## gadolinium oxycarbonate [Cmcm]
DFT-r2SCAN results
energy of formation: -2.99 eV/atom

## Sr2BiAuO6 [C2/m]
r2SCAN shifted to the HSE06 gap results
refractive index at long wavelengths: 2.16
electronic permittivity: 4.66
refractive index at 589 nm: 2.25
birefringence at long wavelengths: 0.244
birefringence at 589 nm: 0.287
Abbe number: 15

## Cr4Rh5Ir4 [I4/m]
DFT-r2SCAN results
electrons per atom (filled shells, Cr 3d): 4.9
band centre from the Fermi level (filled shells, Cr 3d): -2.17 eV
electrons per atom (filled shells, Rh 4d): 8.2
band centre from the Fermi level (filled shells, Rh 4d): -3.15 eV
electrons per atom (filled shells, Ir 5d): 7.9
band centre from the Fermi level (filled shells, Ir 5d): -3.52 eV

## BaLaCuTe2S [Cmcm]
r2SCAN+rVV10 shifted to the HSE06 gap results
computed onset above band gap: 0.71 eV
onset of direct absorption at 10 per μm: 2.88 eV
direct absorption at 589 nm: 1.3 per μm
efficiency of an ideal solar cell 0.5 μm thick by direct absorption: 13.9 %

## aluminum [I4/mmm]
DFT-r2SCAN results
colour CIELAB (L*): 98
colour CIELAB (a*): 0.00
colour CIELAB (b*): 0.00
colour CIELAB (C*): 0.00

## Ca2MgAg4Zn3 [P-4m2]
DFT-r2SCAN results
unscreened plasma energy of free electrons: 5.91 eV
least unscreened plasma energy over polarisations: 5.62 eV
lowest plasmon: 8.71 eV
plasmonic quality −ε1/ε2 at 633 nm: 2.2
sunlight absorbed by an opaque piece: 17 %
daylight through a 10 nm film: 40 %

## HfNbZn4 [F-43m]
DFT-r2SCAN results
interband ε2 (0.5 eV): 70
interband ε2 (0.75 eV): 45
interband ε2 (1 eV): 44
interband ε2 (1.25 eV): 29
interband ε2 (1.5 eV): 28
interband ε2 (2 eV): 18

## Ca5Si2As [I4/mcm]
DFT-r2SCAN results
bulk over shear modulus: 1.31
longitudinal sound speed: 5.89 km/s
transverse sound speed: 3.62 km/s
mean sound speed: 4.00 km/s
Debye temperature: 400 K
minimum lattice thermal conductivity: 0.83 W/(m K)